BAl3Sb4 (space group #160); TASK; DOS within ~0.2 eV of E_F: 0.020 states/eV per atom
MoAs (space group P4/nmm), on the lattice of MoSi; LDA; DOS within ~0.2 eV of E_F: 0.454 states/eV per atom; mean magnitude of the group velocity on the Fermi surface: 5.950 10⁵ m/s
NbPd3Zn2 (space group #123); r2SCAN; DOS within ~0.2 eV of E_F: 0.378 states/eV per atom; ħω_p (directional average): 5.248 eV; in-plane Drude plasma frequency: 5.400 eV; unscreened plasma frequency along c: 4.930 eV; bulk resistivity × MFP, directional mean: 11.92 10⁻¹⁶ Ω m²; resistivity–mean free path product in the basal plane: 11.08 10⁻¹⁶ Ω m²
V6N (space group #162), on the lattice of Ti6N; optB88-vdW; DOS within ~0.2 eV of E_F: 1.772 states/eV per atom
SrZn2Ga3 (space group #191); HSEsol; DOS within ~0.2 eV of E_F: 0.337 states/eV per atom
PtTe (space group P42/mmc); HSE06; DOS within ~0.2 eV of E_F: 0.034 states/eV per atom
Zr3PdZn2 (space group #99); r2SCAN; DOS within ~0.2 eV of E_F: 0.678 states/eV per atom; ħω_p (directional average): 3.029 eV; in-plane Drude plasma frequency: 3.377 eV; unscreened plasma frequency along c: 2.172 eV; bulk resistivity × MFP, directional mean: 18.48 10⁻¹⁶ Ω m²; resistivity–mean free path product in the basal plane: 14.70 10⁻¹⁶ Ω m²
MoNiAl2 (space group #225), +3% biaxial strain in the (001) plane, other dimensions held; HSE06; DOS within ~0.2 eV of E_F: 0.697 states/eV per atom; mean magnitude of the group velocity on the Fermi surface: 4.854 10⁵ m/s; mean in-plane stress (negative in compression): 10.04 GPa
Ti2CrMn2Fe (space group C2/m), on the lattice of Zr2CrMn2Fe; r2SCAN (remark: doubtful); DOS within ~0.2 eV of E_F: 0.922 states/eV per atom; spin polarization around the Fermi energy: -22.32 %; maximum local spin moment: 3.343 μ_B
MgRh5 (space group #155), -1.2% biaxial strain in the (0001) plane; WC; DOS within ~0.2 eV of E_F: 1.422 states/eV per atom
Ir5InAl4 (space group #123); LAK; DOS within ~0.2 eV of E_F: 0.219 states/eV per atom
Pb2NH (space group P-3m1); PBEsol; DOS within ~0.2 eV of E_F: 0.302 states/eV per atom; mean magnitude of the group velocity on the Fermi surface: 6.259 10⁵ m/s
Ti2MoAlN2 (space group Imm2); HSE06; DOS within ~0.2 eV of E_F: 0.387 states/eV per atom; isotropic shear modulus μ (Hill approximation): 86.16 GPa; isotropic Young's modulus in the Voigt–Reuss–Hill (VRH) scheme: 227.2 GPa; isotropic Poisson ratio (VRH): 0.318; speed of sound (longitudinal, polycrystalline): 7.502 km s⁻¹; speed of sound (shear waves, polycrystal): 3.873 km s⁻¹
MgScHf2N (space group #123); MS-PBEl; DOS within ~0.2 eV of E_F: 0.470 states/eV per atom
Hf4N2AsTe (space group P-6m2), on the lattice of Hf4C2AsTe; BEEF-vdW; DOS within ~0.2 eV of E_F: 0.439 states/eV per atom
SrPtP (space group #187); mBEEF; DOS within ~0.2 eV of E_F: 0.388 states/eV per atom; mean magnitude of the group velocity on the Fermi surface: 7.009 10⁵ m/s
Ta2CoIr3 (space group #166); PBEsol; DOS within ~0.2 eV of E_F: 1.285 states/eV per atom; isotropic shear modulus μ (Hill approximation): 138.1 GPa; isotropic Young's modulus in the Voigt–Reuss–Hill (VRH) scheme: 361.1 GPa; stiffness matrix element C11: 527.3 GPa; stiffness matrix element C12: 240.3 GPa; stiffness matrix element C13: 184.3 GPa
LaAuPd2 (space group #160), on the lattice of LaAuCu2; revTPSS; DOS within ~0.2 eV of E_F: 0.572 states/eV per atom; mean magnitude of the group velocity on the Fermi surface: 3.743 10⁵ m/s
VMoN2 (space group #38); HSE06; DOS within ~0.2 eV of E_F: 0.413 states/eV per atom
Zr4NiSn (space group #97), on the lattice of Zr4NiGe; PBEsol; DOS within ~0.2 eV of E_F: 1.078 states/eV per atom; ħω_p (directional average): 2.677 eV; in-plane Drude plasma frequency: 2.451 eV; unscreened plasma frequency along c: 3.079 eV; bulk resistivity × MFP, directional mean: 17.97 10⁻¹⁶ Ω m²; resistivity–mean free path product in the basal plane: 20.15 10⁻¹⁶ Ω m²
MgTiCu4 (space group #216), on the lattice of MgHfCu4; PBEsol; DOS within ~0.2 eV of E_F: 0.595 states/eV per atom
Bi2Ga2AlSb5 (space group #160), on the lattice of In2Ga2AlSb5; LAK; DOS within ~0.2 eV of E_F: 0.342 states/eV per atom
MnCr2CuN (space group #123); HSE06; DOS within ~0.2 eV of E_F: 0.254 states/eV per atom; spin polarization around the Fermi energy: -68.05 %; maximum local spin moment: 3.996 μ_B
SrPt2ZnCd (space group I-4m2), on the lattice of SrPt2ZnIn; HSE06; DOS within ~0.2 eV of E_F: 0.315 states/eV per atom
Ag4AuSn (space group C2), -2.4% uniaxial strain along [001]; BEEF-vdW; DOS within ~0.2 eV of E_F: 0.298 states/eV per atom; stress along the uniaxial loading direction (positive for tension): -1.539 GPa
InAg (space group #194); rev-vdW-DF2; DOS within ~0.2 eV of E_F: 0.440 states/eV per atom; mean magnitude of the group velocity on the Fermi surface: 10.44 10⁵ m/s
Ga2AlPN2 (space group #44); PBEsol+D3(BJ); DOS within ~0.2 eV of E_F: 0.054 states/eV per atom
SnPbSi (space group #156); optB88-vdW; DOS within ~0.2 eV of E_F: 0.171 states/eV per atom
TaTiNb4Si4 (space group P4/m), +1% biaxial strain in the (001) plane; HSE06; DOS within ~0.2 eV of E_F: 0.407 states/eV per atom; E(ε) − E(0): 4.132 meV/atom; mean in-plane stress (negative in compression): 4.048 GPa
YC (space group R-3m), on the lattice of YB; LDA; DOS within ~0.2 eV of E_F: 0.511 states/eV per atom; mean magnitude of the group velocity on the Fermi surface: 4.493 10⁵ m/s
Zr3SiSe (space group #63), +0.8% biaxial strain in the (001) plane; HISS; DOS within ~0.2 eV of E_F: 0.259 states/eV per atom; E(ε) − E(0): 1.601 meV/atom; mean in-plane stress (negative in compression): 1.465 GPa
LaSc2Mg3 (space group P4/mmm); LDA (VWN); DOS within ~0.2 eV of E_F: 1.153 states/eV per atom